First-principles data

Crystal & Case & Method & Remark & ²⁵Mg Fermi contact term a$_{iso}$ [MHz] & b(²⁵Mg) = (A∥ − a)/2 [MHz] \\
\hline
rock-salt MgO & complex of substitutional Na on the Mg site and substitutional Na on the Mg site, charge -1, spin 1/2, about C2v symmetry, nucleus: Mg with 6 O at 2.09 to 2.11 Å, 3.43 Å from the atom with the most spin, mean of 2 alike & DD-PBE0 on HSE06 geometries & HSE06, which gave the structure, may spread the hole too far; the isotropic part lacks core polarization & 0.46 & -0.11 \\